We ran rev-vdW-DF2 on the band of the skeletal bend at N bonded to two C and two Ir (mixed with the antisymmetric Ir-N stretch of N bonded to two C and two Ir; skeletal bend at Ir bonded to 9 Ir and N; the 2nd highest in wavenumber of 3 such; one mode per cell) at the reacting site before the step SiMe3* → SiMe2* + Me* (earlier: SiMe3(NMe2) dissociates at its bond to NMe2) on uncovered (111) face of iridium (1.0 nm² surface cell) (remark: not checked against measurements) and found that its IR intensity per cell from the dynamic dipole normal to the surface is 0.0 km/mol. We ran r²SCAN+rVV10 on the band of the antisymmetric N-H stretch of hydrogen-bonded NH2 bonded to Hf and Si (one mode per cell) at the reacting site after the step N-HfCl3* + N2H4 → N-HfCl2(NHNH2)* + HCl (earlier: HfCl4 binds at N-H and loses Cl as HCl) on β-Si3N4(0001) functionalized with NH2 at 6.0/nm² and NH at 6.0/nm² (1.5 nm² surface cell) (remark: such values missed their lab check in r2SCAN+rVV10; the product may have lower forms; rough for a hydrogen-bonded group) and found that its anharmonic frequency (Morse estimate) is 3329 1/cm. When a Cr-on-La substitution (Cr_{La}) in A-lanthana (charge -2, spin 5/2, about C1 symmetry, nucleus: La with 7 O at 2.35 to 2.95 Å, 3.37 Å from the atom with the most spin, mean of 2 alike) is calculated with HSE06 (remark: this charge is never the stable one; the ground state is unsure), the Voronoi atomic spin population ρ is 0.022 electrons, the p-orbital spin population in the atom's PAW sphere is 0.001 electrons, the Nd↑ − Nd↓ in the atom's PAW sphere is 0.007 electrons and the atomic f spin population ρf (PAW sphere) is 0.004 electrons. We ran r²SCAN+rVV10 on an isolated slab with 8 metal-atom layers built from bulk ferroelectric Pca21 Hf0.5Zr0.5O2 in the (101) orientation (peroxo species formed by adding 1 O to each surface of a 37 Å² cell, c-axis polarization, Hf and Zr occupying alternate cation planes) (remark: not checked against measurements; it may have no barrier to the lower form; only metastable) and found that its vacuum level on the side the polarization points toward minus that on the opposite side is -2.21 eV. When the recoil ejection of MoF from the surface of initially clean Mo(100) with 7.6 F atoms added per nm² (whole-group outward normal kick of MoF (shared ligands counted), surface bonds 9 Mo-Mo + 1 Mo-F + 1 F-Mo, Mo depth 1.52 Å below the highest atom, 0.79 nm² cell at 0 K) is calculated with r²SCAN molecular dynamics (remark: this method missed its lab check on differences between elements' cohesive energies; it probably has to squeeze past another atom; the threshold for a recoil of one of its atoms alone could be quite different), the minimum recoil energy for ejection is 8.41 eV and the recoil threshold in units of the frozen-atom removal energy is 1.08. We ran ωB97M-V//r²SCAN+rVV10 on SiH3 on clean monoclinic ZrO2(-111) (molecular adsorption, coverage 0.75 nm⁻²) (remark: not checked against measurements) and found that its adsorption energy, defined as E(adsorbate/surface) − E(surface) − E(free adsorbate) is -1.89 eV. When the gas-phase ligand-exchange reaction SiH2I2 + SiH(CH3)3 → SiH3I + SiI(CH3)3 is calculated with ωB97M-V//ωB97X-D3(BJ), the Eckart tunnelling factor κ at 100 °C for the highest TS is 1, the Eckart tunnelling factor κ at 200 °C for the highest TS is 1, the Eckart tunnelling factor κ at 300 °C for the highest TS is 1 and the Eckart tunnelling factor κ at 400 °C for the highest TS is 1. When the gas-phase dissociative ionization e⁻ + SnCl2(NHMe2) → SnCl(NHMe2)⁺ + Cl + 2 e⁻ is calculated with CCSD(T)//ωB97X-D3(BJ) (remark: not checked against measurements), the thermochemical threshold at 0 K is 10.15 eV. We ran PBEsol on Mg-doped antipolar o-HfO2 (Pbca), Mg on 3.12% of cation sites, 1.56% compensating and 1.56% uncompensated V_O as fractions of O sites (σ = 0, single SQS configuration, Hf31MgO62) (remark: not checked against measurements) and found that its relative energy (polar Pca2_1 phase = 0) is -12.2 meV per formula unit. When a Ga vacancy near the interface of SiO2 on the polar faces of GaN (1.2 Å into the GaN from interface 2, the N face, (000-1), of GaN against SiO2, at a site bonded to 4 N) is calculated with HISS (remark: one site in one model; shallow levels aren't counted; the defect moves or rebonds away from this site; includes a wider rearrangement of the stack), the preferred charge state in the p-type limit (Fermi level at the GaN VBM) is 3 e and the stable defect charge state at EF = EC of GaN is -3 e. When gaseous ZnMe(OtBu) (name: (tert-butoxo)(methyl)zinc) is calculated with binary-encounter-Bethe (BEB) theory on G0W0 levels//ωB97X-D3(BJ) (remark: not checked against measurements), the electron-impact total ionization cross section (TICS) at 10 eV is 0.0751 Å², the electron-impact total ionization cross section (TICS) at 12 eV is 0.565 Å², the electron-impact total ionization cross section (TICS) at 15 eV is 2.33 Å², the electron-impact total ionization cross section (TICS) at 20 eV is 6.47 Å², the electron-impact total ionization cross section (TICS) at 30 eV is 12.6 Å² and the electron-impact total ionization cross section (TICS) at 50 eV is 17.9 Å². We ran PBEsol ΔSCF on r²SCAN+rVV10 geometries on a C atom (bonded to 3 H and In; one of 3 alike) of intact adsorbed InMe3 on OH/H-terminated AlN(10-10) (one OH on each top-layer Al, one H on each top-layer N) (θ = 1.08 nm⁻²) (remark: its lab check passed, but had no case like this; the surface is metastable, as it has a lower form) and found that its BE(C 1s) relative to E_vac of the surface prior to adsorption (single-line experimental calibration) is 287.94 eV. When the decomposition of SiF2CH3* into SiFCH3* and F* over Si/Ti-terminated TiSi2(131) in the C54 phase (lattice constants ordered a < b < c) is calculated with harmonic transition-state theory on r²SCAN+rVV10//rev-vdW-DF2 (remark: the same calculation in rev-vdW-DF2 missed its lab check on barriers; a reactant or product has no intact minimum; further bonds break past the saddle), the log10 of the forward rate constant in s⁻¹ at 200 °C is 12.0, the log10 of the forward rate constant in s⁻¹ at 300 °C is 12.1 and the log10 of the forward rate constant in s⁻¹ at 400 °C is 12.2. We ran PBEsol on r²SCAN geometries on Ge_Ta substitutional defect in amorphous Ni50Ta50 (averaged over sites) (remark: the same calculation in r2SCAN missed its lab check; a learned potential made the glass; only 2 sites gave a value; sites were chosen for an easy hop of the host's atom) and found that its vacancy-hop activation energy relative to Ta self-diffusion (migration barrier difference minus binding energy) is 0.21 eV. When a B-on-Zr substitution (B_{Zr}) in zirconium silicate (#141) is calculated with r²SCAN with HSE06 band edges + a polaron self-interaction correction (remark: the host's gap may be too narrow; the carriers probably lie mostly on the host's atoms; this method missed its lab check), the E(-/0) - E_VBM is 1.75 eV and the E_CBM - E(-/0) is 4.70 eV. We ran ωB97M-V/SMD//B3LYP-D4 on the second transition state in the aqueous oxidation of the Si-H bond of Si(SiH3)2(OH)-H (a cluster model of silicon) by H2O2 with NH3 (3 further explicit waters, etchant at 1 mol/L, its parts already together, multistep oxidation; at this point: H-O forms, Si-H breaks and O-O breaks) and found that its Si(central)–H(leaving) Wiberg index is 0.60, its charge of the central Si in Knizia's intrinsic atomic orbital scheme is 0.93 e and its charge of the departing H atom in the intrinsic atomic orbital basis is -0.14 e. When HCOOH(ads) → HCOO(ads) + H(ads) on acetylacetonate-covered Rh(111) (1.9 ligands/nm²) (1.57 nm² cell, acac: acetylacetonate) is calculated with harmonic transition-state theory on RPBE//rev-vdW-DF2 (remark: any barrier to entering the layer is left out), the log10 of the reactive uptake coefficient at 300 °C, excluding site blocking by the layer is -6.8. We ran PBEsol on layered hexagonal phase of GaN with a gadolinium cation fraction of 33.3%, constrained to stay flat (lattice-matched in plane to wurtzite (0001), biaxially strained by -1%, one SQS supercell (Ga32Gd16N48)) (remark: the same calculation in HSE06 missed its lab check; 4f levels left out) and found that its calculated energy gap (counting any defect levels) is 1.24 eV. When the gas-phase ion-pair formation e⁻ + CoCp(thf) → CoCp⁻ + THF⁺ + e⁻ (thf: tetrahydrofuran) is calculated with B2GP-PLYP-D3(BJ)//ωB97X-D3(BJ) (remark: not checked against measurements; a structure keeps a stray imaginary mode), the thermochemical threshold at 0 K is 9.72 eV. We ran HSE06 on a Se–H defect pair (Se_{P}–H_{i}) in indium phosphide (charge-state-specific ground-state geometry) (remark: the pair may not be bound) and found that its ΔE_form at ε_vol = -1.5% (hydrostatic), q = +2, EF at VBM is 158 meV, its ΔE_form at ε_vol = +1.5% (hydrostatic), q = +2, EF at VBM is -154 meV, its change in defect formation energy at -2% biaxial strain in the (001) plane, most favorable orientation, charge state +2, Fermi level at the VBM is 306 meV, its change in defect formation energy at +2% biaxial strain in the (001) plane, most favorable orientation, charge state +2, Fermi level at the VBM is 39 meV, its strain-induced shift in formation energy for the lowest-energy defect orientation, uniaxial stress along [110], -1% strain, q = +2, EF = E_VBM is 140 meV and its strain-induced shift in formation energy for the lowest-energy defect orientation, uniaxial stress along [110], +1% strain, q = +2, EF = E_VBM is -1 meV. When a Cl atom (bonded to Hf; Cl-Hf 2.37 Å; one of 2 alike) of intact adsorbed HfCl4 on clean silicon (111) surface with its 2×2 adatom–rest-atom reconstruction (θ = 0.65 nm⁻²) is calculated with HSE06 ΔSCF on r²SCAN+rVV10 geometries (remark: not checked against measurements; the real surface's full reconstruction is left out; partly dissociated, with a bond stretched by over 18%; at best metastable, as a reacted form is lower), the ΔBE(Cl 2p3/2) vs. Cl bonded to Hf in HfCl4(g) is -2.66 eV. When an O vacancy near the a-SiO2/monolayer-MoS2 interface (3.2 Å into the amorphous SiO2 from interface 1, total charge 0, reaction: Si-Si + H2O → Si-OH + H-Si) is calculated with HISS + transition-state theory with a kT/h prefactor (remark: one path at one site in one model; an end point may not be fully relaxed; may include a change elsewhere in the stack; not checked against measurements), the log10 of the backward rate constant in s⁻¹, including ZPE correction, at 125 °C is -20.7 and the log10 of the backward rate constant in s⁻¹, including ZPE correction, at 400 °C is -6.8. When the band of the symmetric N-H stretch of weakly hydrogen-bonded NH2 bonded to Ga (one mode per cell) at the reacting site after the step N-H* + HfCl4 → N-HfCl3* + HCl on GaN(10-10), with one NH2 on each top Ga and one H on each top N (1.0 nm² cell) is calculated with PBEsol (remark: the product may have lower forms), the average interatomic distance in the bonds that stretch is 1.027 Å. We ran r²SCAN on r²SCAN+rVV10 geometries on intact adsorbed Mo(CO)6 on a-HfO2 (6.7 OH/nm²) (θ = 0.84 nm⁻²) (remark: one small patch, and a learned potential made the glass) and found that its ΔVL on adsorption with respect to the adsorbate-free substrate is -0.02 eV.